| crystal | symmetry | theory | result |
|---|---|---|---|
| KYLuF7 | Amm2 | DFT (r2SCAN) | enthalpy of formation -4.2 eV per atom |
| MgCd2Zn3Se6 | No. 156 | DFT-PBEsol | lowest ω_opt(Γ) (< 0 if imaginary) 24.67 cm^-1 |
| NaInCl4 | No. 82 | DFT (LDA) | average volume per atom 28 Å³ per atom |
| Ba3SrLi3AgAs4 | No. 8 | DFT-PBEsol | speed of sound (longitudinal, polycrystalline) 4.084 km s⁻¹; polycrystalline shear wave velocity 2.470 km s⁻¹; Debye temperature from elastic constants 275.7 K |
| HfZrTiTeSe5 | No. 1 | optB88-vdW | density of electronic states g(E) within roughly 0.2 eV on either side of the Fermi level 0.172 states/eV per atom |
| Al2PAs | C2/m | DFT (r2SCAN) | average volume per atom 22 Å³ per atom |
| BaAl2AuZn | I4mm | vdW-DF-cx | theoretical bandgap 0.0 eV |
| Ir3Zn | No. 187 | DFT-PBEsol | Debye temperature from elastic constants 371.2 K |